First-principles data

* NaCu3F6 (Cmmm): r2SCAN+U ħω_p 1.15 eV, root mean square (RMS) electron velocity on the Fermi surface 1.18 ×10⁵ m/s, figure of merit ρ0λ 46.7 ×10⁻¹⁶ Ω m², smallest principal plasma frequency 0.90 eV, largest intraband plasma frequency 1.35 eV, electrical resistivity times electron mean free path (ρ·λ) for transport along the best axis 31.8 ×10⁻¹⁶ Ω m²
* SrAu4Ga (Cmcm): DFT (r2SCAN) ρλ product along the least favorable axis 25.1 ×10⁻¹⁶ Ω m²
* Ba2MgAu3Sb4 (P-4m2, tetragonal): r2SCAN+rVV10 antimony 5p occupation number per atom 4.1, centre of gravity of the occupied Sb 5p states with respect to the Fermi energy -3.28 eV
* C13H10N4S (C2/c, monoclinic): r2SCAN+rVV10 ΔE(VB1–VB2) 0.03 eV